Computed values

At the r2SCAN+rVV10 level, atomic H adsorbed on a-InGaZnO₄ with 6.9 OH nm⁻² (adsorbate surface density 0.86 × 10¹⁸ m⁻²) (remark: a self-trapped state could be lower; the gap nearly closes, so it's sensitive to the cell and method; one small patch, and a learned potential made the glass; the surface is metastable, as it has a lower form; a bond of the surface opens) shows a change in nonlocal dispersion energy on adsorption of -0.09 eV, a ΔZPE_ads of 0.31 eV and a highest harmonic vibrational frequency of the adsorbate of 3696 1/cm. According to r2SCAN+rVV10, the band of the rock of CH3 bonded to C (mixed with the rock of CH3 bonded to N; the highest in wavenumber of 3 such; 3 modes per cell) at the reacting site before the step O-H* + O-Hf(NEtMe)3* → (O)2Hf(NEtMe)2* + HNEtMe (earlier: Hf(NEtMe)4 binds at O-H and loses NEtMe as HNEtMe) on amorphous SiO₂ with 4.1 OH/nm² (slab model with a cell area of 1.5 nm²) (remark: such values missed their lab check in r2SCAN+rVV10; one small patch, and a learned potential made the glass) has a minimum harmonic wavenumber among the band's modes of 1071 1/cm and an upper end of the band's harmonic frequency range of 1083 1/cm.